Calculated properties

compound	space group	case	functional	remark	result
Au<sub>3</sub>V(0001) surface	P6<sub>3</sub>/mmc, no. 194	4.6 Å thick film	MS-PBEl	not the ground state; doubtful: it includes the strain energy of another functional's geometry	surface energy 0.91 J/m²
S<sub>4</sub>Sb<sub>6</sub>Te<sub>5</sub>	-	neutral tellurium antisite on the sulfur site (Te<sub>S</sub>) (site 1 of 4) in a sheet, vs. pure elements, 30 atoms/cell	SevenNet-l3i5 (machine-learned potential)	-	defect formation energy -0.05 eV
Ba<sub>8</sub>Bi<sub>5</sub>Te	I-4, no. 82	manganese substitutional on bismuth (Mn<sub>Bi</sub>) (site 2 of 2), substitution level 1/10	PET-OMat-S (machine-learned potential)	-	substitution energy 3.65 eV
La5FeAg2	Pbam	-	PET-OMat-S (machine-learned potential)	-	bulk modulus 35 GPa
Hf2Se3	P21/m	-	OFR2	doubtful: it includes the strain energy of another functional's geometry	energy of formation -1.35 eV per atom
F<sub>6</sub>MnTi	Fm-3m, no. 225	-	r2SCAN+rVV10	-	largest spin moment on one atom 4.391 μB
As<sub>4</sub>GaIn<sub>4</sub>N	I-4, no. 82	-	LDA	-	calculated band gap 0.00 eV
ClCs<sub>2</sub>HO(0 1 0) surface	P2<sub>1</sub>/m, no. 11	9.3 Å thick film	PBEsol	-	ionization potential 4.66 eV
Cu<sub>2</sub>Pd<sub>3</sub>V	-	slab cut parallel to the (101) plane, thickness ≈ 13 Å, indexed as {301} in the underlying tetragonal cell	PBEsol	-	density of states within about 0.2 eV of the Fermi level 0.759 states/eV per atom
ordered Hg<sub>0.5</sub>Zn<sub>0.5</sub>S(0 1 0) surface	Pmc2<sub>1</sub>, no. 26	6.9 Å thick film	vdW-DF-C09	-	electron affinity 4.08 eV
MnGa3	P42/mnm	-	MACE-MPA-0 (machine-learned potential)	-	elastic constant C44 57.97 GPa; Poisson's ratio (Hill average) 0.279; longitudinal speed of sound in a polycrystal 4.681 km/s; transverse speed of sound in a polycrystal 2.591 km/s; elastic Debye temperature 336.2 K
Fe3CoNi6	P21/m	-	MEAM (force field)	-	lowest optical phonon at the zone centre (negative if imaginary) 112.8 cm⁻¹
LaPdCuSn2	P4/nmm	(100) surface, 6.7 Å film	rev-vdW-DF2	-	work function 4.06 eV
La5NS4	R-3m	-	SevenNet-0 (machine-learned potential)	-	energy of formation -1.99 eV per atom
LaCu2Zn10	P-1	neutral Cu vacancy, 26-atom cell, from the pure elements	PBEsol	-	defect formation energy 1.16 eV
AlMg<sub>2</sub>Pd(11-20) surface	P6<sub>3</sub>/mmc, no. 194	10.9 Å thick film	v2-sregTM	-	calculated band gap 0.00 eV
Ge<sub>2</sub>Pd<sub>6</sub>S	P31m, no. 157	-	PBEsol	-	density of states within about 0.4 eV of the Fermi level 0.372 states/eV per atom
In4SbSe3	I4/mmm	neutral In vacancy (next to 2 Sb and 4 Se), 32-atom cell	r2SCAN+SOC	-	density of states within about 0.4 eV of the Fermi level 0.289 states/eV per atom
ordered HfS<sub>0.5</sub>Se<sub>1.5</sub>	-	neutral hafnium monovacancy (V<sub>Hf</sub>) (site 3 of 3) in a sheet, cell size N<sub>atoms</sub> = 36	r2SCAN	doubtful: the moment doesn't fit the electron count, so bands are partly filled on this k-mesh	calculated widest gap near the Fermi level 0.798 eV; calculated gap between filled and empty levels 0.000 eV
Ba<sub>5</sub>Ga<sub>2</sub>SrZn<sub>6</sub>	P1, no. 1	large pair separation	r2SCAN+SOC	doubtful: it includes the strain energy of another functional's geometry	interaction energy of the pair (negative for attraction) -0.010 eV
BaGeNi(1 0 0) surface	Pnma, no. 62	11.7 Å thick film	HSE06	-	density of states within about 0.2 eV of the Fermi level 0.568 states/eV per atom
D019 Ir<sub>3</sub>W	P6<sub>3</sub>/mmc, no. 194	antimony substitutional on tungsten (Sb<sub>W</sub>), 16.7% Sb substitution	r2SCAN	-	lattice constant a 5.525 Å; lattice constant c 4.421 Å; mean distance from the doped site to its 12 nearest neighbours 2.790 Å; change in volume per atom 1.132 %
AgCuCdSiS4	I-4	Sb substituting for Cd, 1 in 4	PBEsol	doubtful	substitution energy 2.20 eV
ordered ZnS<sub>0.25</sub>Se<sub>0.75</sub>	Cm, no. 8	-	BEEF-vdW	doubtful: it includes the strain energy of another functional's geometry	energy of formation -0.75 eV per atom